Crystal & Symmetry & Case & Theory & Frequency ω at which the normalized cumulative κ$_{L}$ of 100 nm grains reaches 50% [cm-1] & Frequency ω at which the normalized cumulative κ$_{L}$ of 100 nm grains reaches 90% [cm-1] \\
\hline
BaMn2O(PO4)2 & C2 & at 300 K & r2SCAN+U & 63 & 172 \\
Rb$_{2}$Zr$_{3}$OF$_{12}$ & R$\bar{3}$m, rhombohedral & absolute temperature 300 K & r2SCAN & 68 & 227 \\
MgHgS2 & Cm & at 300 K & r2SCAN & 94 & 181 \\
NiGaO$_{3}$ & P$\bar{1}$, triclinic & absolute temperature 300 K & r2SCAN+U & 117 & 269 \\
defect chalcopyrite ZnIn$_{2}$Se$_{4}$ & - & absolute temperature 300 K & r2SCAN+rVV10 & 41 & 75 \\
dolomite-type MgSn(BO$_{3}$)$_{2}$ & - & absolute temperature 300 K & r2SCAN & 122 & 297 \\
Ba$_{2}$Ge$_{2}$Se$_{5}$ & Pnma, orthorhombic & absolute temperature 300 K & r2SCAN+rVV10 & 30 & 73 \\
La2GaAlO6 & C2/m & at 300 K & r2SCAN & 110 & 456 \\
NaInW$_{2}$O$_{8}$ & P2/c, monoclinic & absolute temperature 300 K & r2SCAN & 65 & 265 \\
Sr$_{3}$V$_{2}$O$_{3}$S$_{4}$ & P6$_{3}$, hexagonal & absolute temperature 600 K & r2SCAN & 44 & 219 \\
Cs$_{2}$PtF$_{6}$ & P$\bar{3}$m1, trigonal & absolute temperature 300 K & r2SCAN & 39 & 76 \\
Sc$_{4}$SbN$_{3}$ & P6$_{3}$/mmc, hexagonal & absolute temperature 300 K & r2SCAN & 154 & 275 \\